PBEsol+DMFT gives WC-type niobium nitride (under +2.4% shear between [11-20] and [0001]) a maximum dynamically screened moment of a d shell in the paramagnetic state of 0.000 μB and a max. d-shell μ_inst of 1.568 μB.

DD-RSH-CAM gives La6N2O2SeS3 (Cm) a calculated band gap of 3.35 eV.

optB88-vdW predicts that Lu2N (R-3m) has an electronic DOS in a window of about ±0.2 eV centered on the Fermi energy of 0.610 states/eV per atom, an average Fermi velocity of 3.732 10⁵ m/s, an orientationally averaged unscreened plasma frequency of 3.829 eV, an in-plane Drude plasma frequency of 4.348 eV, an intraband plasma energy for polarisation parallel to the c axis of 2.483 eV and a (ρλ)_avg over directions of 13.97 10⁻¹⁶ Ω m².

AK13 gives ordered Hf0.75Ti0.25O2 (C2/m, no. 12) ((001) in-plane biaxial strain of -0.8%) an average ε∞ of 4.792 and an orientationally averaged refractive index in the long-wavelength limit of 2.189.